* InGa₂Sb₃ (Imm2): PET-OMat-S (machine-learned potential) ΔE_f -0.12 eV atom⁻¹
* Ta₃NbC₂ (Cm): SCAN (remark: doubtful: it includes the strain energy of another functional's geometry) energy relative to the ordered P2/m structure -0.259 meV/atom
* Zr3V2CN4 (R-3m): PET-OMat-S (machine-learned potential) mean atomic volume 10.9 A^3/atom
* In₂AlAs₃ (P-3m1): PBEsol volumetric mass density 6.307 g/cm3, mean nearest-neighbor separation 2.726 angstrom, cell length a 3.915 angstrom, lattice constant c 9.548 angstrom, average nearest-neighbor distance at the 6-coordinate As site 2.767 angstrom
* Sr₃MoCrO₇ (I4mm): PBE+U maximum local spin moment 2.870 μ_B
* TiO₂ (titania) (P6₂22): PBEsol cell length a 5.713 angstrom, lattice constant c 6.275 angstrom, volumetric mass density 2.243 g/cm3, mean nearest-neighbor separation 1.808 angstrom, minimum pair distance r_min around Ti sites 1.808 angstrom [measured: TiO2 (tetragonal): density 4.23 g/cm³ (298 K)]
* Sn3Ge3Si4 (Imm2): MACE-MPA-0 (machine-learned potential) ΔE_f 0.10 eV atom⁻¹
* Sn₃Si₂GeSe₁₂ (P1): PBE (remark: doubtful) hole eff. mass (directional harmonic avg.) 1.755 m_e